First-principles data

At the DD-PBE0 level, oxygen vacancy in amorphous In–Ga–Zn–O (In:Ga:Zn = 10:1:1) (no. of sampled sites that can trap electrons: 25, Fermi level position: CBM) (remark: a learned potential made the glass; not checked against measurements) shows a site fraction with stable q = +2 of 80 % and a site fraction with stable q = 0 of 20 %. According to HSE06 (relaxed in HSE06), oxygen vacancy in amorphous mixed In–Si oxide, metal ratio In:Si = 5:1 (no. of sampled sites that can trap electrons: 19, Fermi level position: CBM) (remark: a learned potential made the glass; not checked against measurements) has a site fraction with stable q = +2 of 84 % and a site fraction with stable q = 0 of 16 %. According to HSE06 (relaxed in HSE06), an O vacancy in amorphous In-Ga-Zn oxide (In:Ga:Zn = 1:3:2) (32 sampled sites that can trap electrons, Fermi level at the conduction band minimum) (remark: a learned potential made the glass; not checked against measurements) has a site fraction with stable q = +2 of 16 %. At the HISS level, an O vacancy in amorphous In-Sn oxide (In:Sn = 9:1) (20 sampled sites that can trap electrons, Fermi level at the conduction band minimum) (remark: a learned potential made the glass; not checked against measurements) shows a site fraction with stable q = +2 of 95 % and a site fraction with stable q = 0 of 5 %. At the HSE06 (relaxed in HSE06) level, oxygen vacancy in amorphous mixed In–Sn oxide, metal ratio In:Sn = 1:1 (no. of sampled sites that can trap electrons: 10, Fermi level position: CBM) (remark: a learned potential made the glass; not checked against measurements) shows a site fraction with stable q = +2 of 80 % and a site fraction with stable q = 0 of 20 %.